First-principles data

1. rhombohedral Zr₆NO (#148), neutral Va_N defect, 32-atom simulation cell, with respect to the elemental phases: r2SCAN E_form 4.11 eV
2. hexagonal Zr₄C₂TeSe (#187): PBEsol ΔHf -1.17 eV atom⁻¹
3. trigonal Ni₂LaMgP₂ (#164): HSE06 (remark: doubtful: it includes the strain energy of another functional's geometry) ΔHf -0.99 eV atom⁻¹
4. kononovite (MgNaSO₄F), neutral Va_F defect, supercell size: 32 atoms: DD-PBE0 calculated widest DOS gap near the Fermi level EF 5.087 eV, calculated HOMO-LUMO gap 3.897 eV, net spin magnetic moment per cell 1 μ_B, largest on-site spin moment 0.062 μ_B
5. hexagonal NiCoAs (#189), (10-10) facet, d_slab = 5.2 Å: r2SCAN surface formation energy 1.52 J/m2
6. monoclinic LaSrO₄ (#12): LDA (remark: doubtful: it includes the strain energy of another functional's geometry) ΔHf -2.63 eV atom⁻¹
7. rhombohedral Cr₃N₂ (#167), (0001) facet, d_slab = 9.4 Å: PBEsol+DMFT largest long-lived d-shell local moment in the paramagnetic state 0.525 μ_B, max. instantaneous d moment 2.068 μ_B, effective mass enhancement 1.550
8. monoclinic GaGeS (#12): HSE06+D3(BJ) calculated band gap 0.58 eV
9. wadsleyite (Mg₂SiO₄) (#74), Na_Mg defect (site 1 of 3), 1/8 substitution: PBEsol net spin magnetic moment per cell 1 μ_B, largest on-site spin moment 0.203 μ_B
10. rhombohedral ZrBi₂CaO₆ (#146), neutral Oᵢ defect, supercell size: 30 atoms: DD-r2SCANH+SOC calculated widest DOS gap near the Fermi level EF 4.313 eV, calculated HOMO-LUMO gap 4.313 eV
11. hexagonal SnNiMn (#194), (11-20) facet, d_slab = 8.6 Å: PET-OMat-S (machine-learned potential) surface formation energy 1.11 J/m2
12. hexagonal RuSrGe₃ (#194), (11-20) facet, d_slab = 9.2 Å: HISS calculated band gap 0.00 eV
13. orthorhombic PbCdAsSb (#24): AM05 average volume per atom 32.9 Å³/atom
14. cubic In (#213), (001) facet, d_slab = 6.0 Å: WC (remark: doubtful) near-Fermi-level density of states (DOS, window half-width ≈ 0.2 eV) 0.436 states/eV per atom
15. CoAl6Si2 (P31m), In substituting for Si, 1 in 12: r2SCAN (remark: doubtful) substitutional energy 0.78 eV
16. TlAsTe2 (R3m), neutral Tl vacancy, 28-atom cell, from the pure elements: TM (remark: doubtful: it includes the strain energy of another functional's geometry) E_form 0.95 eV
17. orthorhombic IrCr (#51), (100) facet, d_slab = 12.5 Å: PBEsol near-Fermi-level density of states (DOS, window half-width ≈ 0.2 eV) 0.890 states/eV per atom
18. rhombohedral ZnCu₂IrSc₄ (#166): MACE-MPA-0 (machine-learned potential) average volume per atom 17.5 Å³/atom
19. InGa6AlP8 (P1), neutral Ga vacancy (site 4 of 6), 32-atom cell, from the pure elements: vdW-DF-cx (remark: doubtful: it includes the strain energy of another functional's geometry) E_form 2.76 eV
20. HfTiNbPd (P4mm), (110) surface, 9.2 Å film: HSE06 (remark: doubtful: it includes the strain energy of another functional's geometry) surface formation energy 2.04 J/m2
21. monoclinic Ti₂Zr₂Hf₃N₇ (#12), (100) facet, d_slab = 9.8 Å: r2SCAN calculated band gap 0.00 eV
22. Cu9Sn2Sb (C2/m), Ag substituting for Cu (site 1 of 4), 1 in 36: r2SCAN+SOC near-Fermi-level density of states (DOS, window half-width ≈ 0.4 eV) 0.269 states/eV per atom
23. monoclinic CoLaC (#14): PET-OMat-S (machine-learned potential) average volume per atom 15.6 Å³/atom
24. RbK2H2F (I4/mmm), (110) surface, 11.2 Å film: HSE06 ionisation energy 4.29 eV